1. (100) Ti₄CN surface (space group I4̄m2), 8.3 Å thin film: DFT (PBEsol) mean nearest-neighbour distance 2.034 Å, vertical distance between the film's topmost and bottommost nuclei 6.477 Å, closest atom–atom distance 1.995 Å
2. La2ScAlO6 (space group R-3), (11-20) surface, 11.1 Å film: DFT (PBEsol) mean nearest-neighbour distance 2.001 Å, vertical distance between the film's topmost and bottommost nuclei 10.26 Å, closest atom–atom distance 1.823 Å